Relaxed structures from a DFT study of HfCp(NMe2)3 adsorbed on bare CoSi2(111), ending in a Si-Co-Si trilayer

They can include metastable forms and reference structures, such as a clean host or a free molecule. Learned potentials proposed many of the starting structures, and made any amorphous part.

A slab (C11Co27H23HfN3Si54), relaxed in r2SCAN+rVV10 with the first 27 atoms held:
119
Lattice="11.2586 0 0 -5.6293 9.7502 0 0 0 32" pbc="T T F"
Si 0 0 5
Si 3.753 0 5
Si 7.506 0 5
Si -1.876 3.25 5
Si 1.876 3.25 5
Si 5.629 3.25 5
Si -3.753 6.5 5
Si 0 6.5 5
Si 3.753 6.5 5
Co 0 2.167 5.766
Co 3.753 2.167 5.766
Co 7.506 2.167 5.766
Co -1.876 5.417 5.766
Co 1.876 5.417 5.766
Co 5.629 5.417 5.766
Co -3.753 8.667 5.766
Co 0 8.667 5.766
Co 3.753 8.667 5.766
Si 1.876 1.083 6.532
Si 5.629 1.083 6.532
Si 9.382 1.083 6.532
Si 0 4.333 6.532
Si 3.753 4.333 6.532
Si 7.506 4.333 6.532
Si -1.876 7.583 6.532
Si 1.876 7.583 6.532
Si 5.629 7.583 6.532
Si 0.004 2.171 8.041
Si 3.745 2.174 8.044
Si 7.521 2.171 8.043
Si -1.869 5.412 8.04
Si 1.874 5.412 8.04
Si 5.633 5.416 8.048
Si -3.752 8.663 8.048
Si 0.002 8.65 8.044
Si 3.758 8.663 8.048
Co 1.874 1.082 8.844
Co 5.634 1.081 8.808
Co 9.396 1.08 8.844
Co 0.003 4.331 8.842
Co 3.753 4.339 8.845
Co 7.514 4.336 8.846
Co -1.878 7.573 8.845
Co 1.884 7.574 8.847
Co 5.633 7.579 8.837
Si -1.876 9.744 9.548
Si 1.885 9.745 9.547
Si -1.868 3.25 9.621
Si 1.876 3.251 9.619
Si 5.633 3.252 9.551
Si -3.751 6.497 9.62
Si 0.005 6.493 9.621
Si 3.76 6.499 9.624
Si -5.623 9.744 9.616
Si 1.858 1.067 11.147
Si 5.637 1.08 11.079
Si 9.417 1.069 11.145
Si 0.008 4.33 11.126
Si 3.756 4.361 11.146
Si 7.516 4.355 11.148
Si -1.894 7.558 11.145
Si 5.635 7.577 11.114
Si 1.908 7.562 11.152
Co 3.769 0.001 11.816
Co 7.501 0.004 11.815
Co 5.635 3.234 11.82
Co 1.886 3.245 11.908
Co 9.383 3.245 11.913
Co 0.006 6.5 11.913
Co 7.453 6.522 11.95
Co 5.64 9.684 11.94
Co 3.812 6.53 11.953
Si -0.001 2.169 12.525
Si 3.769 2.16 12.451
Si 7.503 2.154 12.467
Si -1.868 5.415 12.532
Si 1.882 5.41 12.536
Si -0.001 8.675 12.455
Si 5.63 5.339 12.645
Si -3.679 8.687 12.633
Si 3.699 8.716 12.635
H 1.507 1.046 14.383
Hf 5.621 7.588 14.373
N 5.644 5.316 14.52
N -3.69 8.726 14.505
N 3.687 8.689 14.506
H 7.717 4.865 14.589
H 2.132 7.251 14.554
H 4.238 3.749 14.741
H -2.767 6.848 14.849
H 10.642 0.552 14.894
H 8.939 0.983 14.932
H 3.55 5.367 14.902
H -1.667 8.221 14.876
H 1.636 8.912 14.909
C 2.034 0.353 15.039
H 6.644 3.515 14.969
H 3.086 0.65 15.069
C 6.793 4.591 15.099
C 4.421 4.754 15.136
C 2.423 8.169 15.067
C 9.655 0.199 15.203
C -2.669 7.886 15.167
H 1.601 0.411 16.037
H 2.546 7.981 16.131
H 4.557 4.694 16.215
H 6.881 4.803 16.168
H -2.774 7.951 16.249
H 9.644 0.029 16.28
H 6.471 6.604 16.643
C 5.775 7.434 16.784
H 3.797 6.347 17.039
C 4.45 7.152 17.331
C 6.259 8.554 17.583
H -3.998 8.95 17.566
C 4.141 8.105 18.269
C 5.268 8.968 18.434
H 3.202 8.185 18.801
H 10.962 0.043 19.13

A slab (C11Co27H23HfN3Si54), relaxed in rev-vdW-DF2 with the first 27 atoms held:
119
Lattice="11.3464 0 0 -5.6732 9.8263 0 0 0 32.2496" pbc="T T F"
Si 0 0 5.039
Si 3.782 0 5.039
Si 7.564 0 5.039
Si -1.891 3.275 5.039
Si 1.891 3.275 5.039
Si 5.673 3.275 5.039
Si -3.782 6.551 5.039
Si 0 6.551 5.039
Si 3.782 6.551 5.039
Co 0 2.184 5.811
Co 3.782 2.184 5.811
Co 7.565 2.184 5.811
Co -1.891 5.459 5.811
Co 1.891 5.459 5.811
Co 5.673 5.459 5.811
Co -3.782 8.735 5.811
Co 0 8.735 5.811
Co 3.782 8.735 5.811
Si 1.891 1.091 6.583
Si 5.673 1.091 6.583
Si 9.455 1.091 6.583
Si 0 4.367 6.583
Si 3.782 4.367 6.583
Si 7.564 4.367 6.583
Si -1.891 7.642 6.583
Si 1.891 7.642 6.583
Si 5.673 7.642 6.583
Si 0.005 2.188 8.103
Si 3.778 2.191 8.106
Si 7.582 2.187 8.106
Si -1.881 5.452 8.102
Si 1.89 5.453 8.102
Si 5.678 5.455 8.113
Si -3.777 8.73 8.113
Si 0.004 8.716 8.107
Si 3.786 8.73 8.113
Co 1.892 1.091 8.914
Co 5.681 1.088 8.876
Co 9.471 1.088 8.916
Co 0.006 4.364 8.913
Co 3.784 4.372 8.917
Co 7.576 4.368 8.915
Co -1.889 7.629 8.917
Co 1.9 7.631 8.919
Co 5.679 7.637 8.904
Si 5.68 3.275 9.638
Si -1.886 9.82 9.628
Si 1.902 9.82 9.637
Si -1.879 3.274 9.705
Si 1.894 3.276 9.703
Si -3.776 6.544 9.703
Si 0.008 6.541 9.707
Si 3.789 6.548 9.707
Si -5.664 9.821 9.695
Si 1.876 1.077 11.237
Si 5.689 1.086 11.17
Si 9.497 1.076 11.237
Si 0.012 4.361 11.218
Si 3.788 4.395 11.238
Si 7.581 4.385 11.237
Si -1.905 7.609 11.237
Si 1.925 7.616 11.244
Si 5.682 7.634 11.194
Co 7.569 -0.001 11.924
Co 5.684 3.259 11.924
Co -1.871 9.823 11.911
Co -1.885 3.267 12.013
Co 1.905 3.269 12.009
Co 0.009 6.548 12.015
Co 5.692 9.749 12.039
Co 3.852 6.586 12.058
Co 7.506 6.571 12.053
Si 3.805 2.173 12.587
Si 7.563 2.167 12.609
Si 0.004 8.743 12.595
Si 0.004 2.183 12.658
Si -1.883 5.454 12.665
Si 1.901 5.453 12.671
Si -3.702 8.75 12.743
Si 5.676 5.378 12.768
Si 3.739 8.784 12.761
H 1.492 1.027 14.501
Hf 5.683 7.641 14.508
N -3.703 8.785 14.63
N 3.743 8.762 14.648
H 7.772 4.942 14.741
N 5.683 5.355 14.659
H 2.22 7.276 14.7
H 4.296 3.756 14.869
H -2.718 6.919 14.915
H 10.681 0.621 14.974
H 3.571 5.377 14.996
H -1.657 8.338 15.003
H 1.672 8.94 15.035
H 8.946 0.964 15.1
H 6.714 3.55 15.074
C 2.05 0.343 15.156
H 3.104 0.665 15.164
C 6.84 4.634 15.235
C 2.485 8.214 15.208
C 9.723 0.215 15.335
C 4.454 4.778 15.259
C -2.657 7.956 15.276
H 1.633 0.404 16.169
H 6.913 4.82 16.319
H 2.604 8.039 16.284
H 9.771 0.047 16.421
H 4.565 4.728 16.35
H -2.767 7.976 16.368
H 6.562 6.651 16.793
C 5.863 7.491 16.928
H 3.88 6.397 17.206
C 4.536 7.216 17.484
C 6.355 8.618 17.719
H -3.979 9.011 17.698
C 4.232 8.179 18.423
C 5.367 9.042 18.578
H 3.293 8.264 18.968
H 11.113 0.05 19.274

A slab (C11Co27H23HfN3Si54), relaxed in vdW-DF2 with the first 27 atoms held:
119
Lattice="11.6053 0 0 -5.8027 10.0505 0 0 0 32.9856" pbc="T T F"
Si 0 0 5.154
Si 3.869 0 5.154
Si 7.737 0 5.154
Si -1.934 3.35 5.154
Si 1.934 3.35 5.154
Si 5.802 3.35 5.154
Si -3.869 6.7 5.154
Si 0 6.7 5.154
Si 3.869 6.7 5.154
Co 0 2.234 5.944
Co 3.869 2.234 5.944
Co 7.737 2.234 5.944
Co -1.934 5.584 5.944
Co 1.934 5.584 5.944
Co 5.802 5.584 5.944
Co -3.869 8.934 5.944
Co 0 8.934 5.944
Co 3.869 8.934 5.944
Si 1.934 1.116 6.733
Si 5.802 1.116 6.733
Si 9.671 1.116 6.733
Si 0 4.466 6.733
Si 3.869 4.466 6.733
Si 7.737 4.466 6.733
Si -1.934 7.817 6.733
Si 1.934 7.817 6.733
Si 5.802 7.817 6.733
Si 0.005 2.235 8.284
Si 3.864 2.241 8.294
Si 7.755 2.238 8.293
Si -1.925 5.578 8.282
Si 1.935 5.579 8.282
Si 5.808 5.58 8.29
Si -3.863 8.929 8.292
Si 0.007 8.912 8.294
Si 3.874 8.929 8.292
Co 1.931 1.108 9.125
Co 5.81 1.111 9.089
Co 9.689 1.107 9.127
Co 0.005 4.464 9.11
Co 3.874 4.481 9.129
Co 7.744 4.477 9.126
Co -1.939 7.803 9.128
Co 1.953 7.804 9.132
Co 5.81 7.81 9.085
Si 5.809 3.349 9.874
Si -1.924 3.35 9.916
Si 1.935 3.351 9.914
Si 0.008 6.691 9.922
Si -1.93 10.044 9.876
Si 1.944 10.044 9.884
Si -3.864 6.697 9.965
Si 3.88 6.7 9.973
Si -5.795 10.042 9.953
Si 5.815 7.812 11.39
Si 1.903 1.095 11.515
Si 5.817 1.106 11.453
Si 9.722 1.099 11.515
Si 0.013 4.462 11.476
Si 3.873 4.512 11.519
Si 7.758 4.505 11.515
Si -1.954 7.774 11.515
Si 1.984 7.778 11.524
Co 5.813 3.348 12.215
Co -1.931 10.037 12.219
Co 1.95 10.04 12.23
Co -1.928 3.348 12.259
Co 1.947 3.347 12.256
Co 0.013 6.693 12.268
Co 7.647 6.748 12.385
Co 3.983 6.758 12.396
Co 5.813 9.934 12.363
Si 3.89 2.219 12.898
Si 7.731 2.218 12.921
Si 0.001 8.945 12.919
Si 0.001 2.231 12.963
Si -1.935 5.588 12.981
Si 1.954 5.584 12.986
Si -3.795 8.955 13.145
Si 5.815 5.497 13.156
Si 3.816 8.989 13.163
Hf 5.794 7.803 14.938
H 1.277 0.976 15.051
N 5.828 5.447 15.08
N -3.811 9.011 15.069
N 3.809 8.973 15.088
H 2.456 7.317 15.248
H 4.597 3.719 15.337
H 7.955 5.257 15.276
H 10.631 0.789 15.35
H 7.062 3.741 15.45
H 3.71 5.25 15.37
H -2.635 7.243 15.351
H 1.701 8.91 15.415
H 2.986 0.805 15.473
C 1.991 0.369 15.604
H 8.884 0.867 15.603
H -1.743 8.754 15.552
C 4.631 4.758 15.679
C 7.049 4.811 15.683
C -2.698 8.256 15.746
C 2.583 8.313 15.668
C 9.778 0.257 15.769
H 1.723 0.382 16.657
H 2.684 8.244 16.748
H 9.927 0.106 16.838
H 4.708 4.765 16.765
H 7.037 4.931 16.769
H -2.868 8.218 16.823
H 6.708 6.848 17.304
C 5.947 7.624 17.409
H 4.051 6.383 17.703
C 4.643 7.237 17.986
C 6.347 8.798 18.207
H -4.291 9.269 18.178
C 4.269 8.169 18.93
C 5.332 9.134 19.075
H 3.338 8.176 19.479
H 5.336 9.962 19.77
